Simulation summary

Calculations on CoCrWO6 (P42nm) with r2SCAN+U yield an average partial charge on cobalt by Bader partitioning of 1.62 e, an average partial charge on chromium by Bader partitioning of 1.93 e, an average partial charge on tungsten by Bader partitioning of 3.23 e and an average partial charge on oxygen by Bader partitioning of -1.13 e.